DFT results

Within DFT-r2SCAN, the silver platinum rhodium oxide AgPtRhO$_{4}$ in Imma is found to have a ∂E$_{g}$/∂p of 9.1 meV/GPa, a calculated band gap volume deformation potential of -1.52 eV, a calculated change in the smallest direct energy gap per unit volumetric strain of -1.52 eV and a bulk modulus under hydrostatic loading of 167 GPa.
Within r²SCAN+rVV10, Sn$_{2}$GeF$_{8}$ in C2/m is found to have a ∂E$_{g}$/∂p of -135 meV/GPa, a calculated band gap volume deformation potential of 2.90 eV, a calculated change in the smallest direct energy gap per unit volumetric strain of 2.23 eV and a bulk modulus under hydrostatic loading of 21.4 GPa.
Within r²SCAN+rVV10, C$_{5}$H$_{5}$ClCuN$_{3}$O$_{2}$ in P2$_{1}$/c is found to have a ∂E$_{g}$/∂p of -1.4 meV/GPa, a calculated band gap volume deformation potential of 0.02 eV, a calculated change in the smallest direct energy gap per unit volumetric strain of -0.17 eV and a bulk modulus under hydrostatic loading of 18.1 GPa.
Within DFT-r2SCAN, Zn$_{4}$OS$_{3}$ in P$\bar{4}$3m is found to have a ∂E$_{g}$/∂p of 19.5 meV/GPa, a calculated band gap volume deformation potential of -1.78 eV, a calculated change in the smallest direct energy gap per unit volumetric strain of -1.78 eV and a bulk modulus under hydrostatic loading of 91.2 GPa.
SrRhTeO$_{6}$ in P$\bar{3}$1c was studied in DFT-r2SCAN, where its ∂E$_{g}$/∂p equals -8.5 meV/GPa, its calculated band gap volume deformation potential equals 0.81 eV, its calculated change in the smallest direct energy gap per unit volumetric strain equals 0.24 eV, its logarithmic volume derivative of the magnetic moment equals 0.07 and its bulk modulus under hydrostatic loading equals 95.1 GPa.
Ba5ZrN4F2 in Amm2 was studied in DFT-r2SCAN, where its ∂E$_{g}$/∂p equals 34.4 meV/GPa, its calculated band gap volume deformation potential equals -2.00 eV, its calculated change in the smallest direct energy gap per unit volumetric strain equals -1.95 eV and its bulk modulus under hydrostatic loading equals 58.2 GPa.
NH$_{4}$V$_{3}$O$_{7}$ in P$\bar{1}$ was studied in r²SCAN+U+rVV10, where its ∂E$_{g}$/∂p equals -22.2 meV/GPa, its calculated band gap volume deformation potential equals 1.52 eV, its calculated change in the smallest direct energy gap per unit volumetric strain equals 1.50 eV, its logarithmic volume derivative of the magnetic moment equals 0.02 and its bulk modulus under hydrostatic loading equals 68.4 GPa.
orthorhombic perovskite YbCrO$_{3}$ was studied in r²SCAN+U, where its ∂E$_{g}$/∂p equals -0.1 meV/GPa, its calculated band gap volume deformation potential equals 0.02 eV, its calculated change in the smallest direct energy gap per unit volumetric strain equals 0.01 eV, its logarithmic volume derivative of the magnetic moment equals 0.25 and its bulk modulus under hydrostatic loading equals 209 GPa.